Calculated properties

Formula, Symmetry, System, Theory, Result
RbK2H2F, I4/mmm, +1.5% biaxial strain in the (001) plane, r²SCAN, lattice parameter along the a axis 4.049 Å; length of lattice vector c 16.79 Å; volumetric mass density 2.229 g/cc; mean nearest-neighbor separation 2.781 Å; distance from potassium to the closest atom in its first coordination shell 2.750 Å; distance from potassium to the furthest atom in its first coordination sphere 2.865 Å
HfLi₂Sr₂Se₅, C2/m, -0.5% biaxial strain in the (001) plane, HSE, lattice parameter along the a axis 13.68 Å; unit-cell parameter b 4.034 Å; length of lattice vector c 10.21 Å; volumetric mass density 5.199 g/cc; mean nearest-neighbor separation 2.656 Å; distance from strontium to the closest atom in its first coordination shell 3.067 Å